First-principles data

CdTe (space group F-43m) doped with 9.0×10²⁰ cm⁻³ In occupying 6.25% of the Cd sublattice, ordered neutral dopants, r2SCAN+rVV10 lattice parameters of the pristine host, spin-orbit coupling neglected by TASK on r²SCAN geometries (remark: not checked against measurements; its carriers are neither clearly free nor bound) → total magnetization per dopant atom 0.98 Bohr magnetons, local magnetic moment of In 0.17 Bohr magnetons, magnetization on the sites adjacent to In 0.38 Bohr magnetons
α-quartz SiO2 [P3221], C on O's site next to F on O's site, net spin 0 μB at charge +1 and 1 μB at charge 0 by DD-r²SCAN (remark: such values missed their lab check) → photon energy of vertical emission on electron capture at charge +1, if radiative 6.28 eV, E_opt (vertical), electron photoionization to the conduction band from charge 0 8.88 eV, vertical PL energy, valence band hole captured by the defect at q = 0 1.70 eV, vertical absorption energy for exciting a valence band electron to the defect at charge +1 4.30 eV